## clean W(110), surface W atom (bonded to 10 W, and to In of the adsorbate; level with the adsorbate-free surface's top heavy atom; one of 3 alike) beside reacted InCl3 (split into In (on W) and 3 × Cl (on W)), adsorption density 0.88 nm⁻²
r2SCAN ΔSCF on r2SCAN+rVV10 geometries results
remark: its lab check passed, but had no case like this; other products may be lower
core-level W 4f7/2 binding energy (from the Fermi level, calibrated to one measured line): 31.00 eV
core-level W 4f7/2 binding-energy shift (relative to the substrate's own line): -0.39 eV
initial-state part of the W 4f7/2 shift (relative to the substrate's own line): -0.27 eV
final-state (screening) part of the W 4f7/2 shift (relative to the substrate's own line): -0.12 eV